Sr$_{3}$TeS$_{2}$ (space group C2/m) / the study of doping limits (r²SCAN+rVV10, against HSE06's band edges) / p-type doping limit above the valence-band top: -0.45 eV / n-type doping limit below the conduction-band bottom: -1.32 eV / higher doping limit: -0.45 eV
Ba$_{2}$AlPaO$_{6}$ (space group Fm$\bar{3}$m) / DFT (r2SCAN) / volume: 14.2 Å³ per atom
YHf5Zr10O29F (space group P1) / DFT (r2SCAN) / magnetic moment: 0.00 μB per atom
Cs2Sn2W3O12 (space group P213) / DFT (r2SCAN) / shear modulus: 7 GPa / Young's modulus: 17 GPa
Pb$_{2}$Te$_{3}$ (space group C2/c), (111) surface / r²SCAN+rVV10 (remark: perhaps lowered by a distortion) / surface energy: 0.35 J/m²
Li$_{2}$TaO$_{3}$ (space group Immm) / DFT (r2SCAN) / shear modulus: 107 GPa / Young's modulus: 262 GPa
CaLa2Y2W2O12 (space group C2/m) / G₀W₀@r²SCAN (with r²SCAN's spin-orbit coupling added) / theoretical least direct gap by G0W0 with spin-orbit coupling: 3.31 eV / theoretical excess of the least direct gap over the band gap by G0W0 with spin-orbit coupling: 0.02 eV
TiFeCo (space group Imma), (103) surface / DFT (r2SCAN) / surface energy: 2.52 J/m²
Mn$_{3}$Ir$_{2}$Sb$_{3}$ (space group Imm2) / DFT (r2SCAN) / density: 9.33 g/cm³ / energy above competing phases: 94 meV/atom / cohesive energy: 4.24 eV/atom / states at Fermi level: 0.49 per eV per atom
LuBiO$_{4}$ (space group Pbcm) / HSE06+D3 / theoretical least direct gap: 2.42 eV / density: 10.10 g/cm³
GdSc23PTe12S23 (space group Pm) / r²SCAN+rVV10 / density: 3.86 g/cm³ / cohesive energy: 5.31 eV/atom
Co$_{2}$NbAl (space group P6$_{3}$/mmc) / DFT (r2SCAN) / energy of the cheapest swap of two unlike atoms: 1.74 eV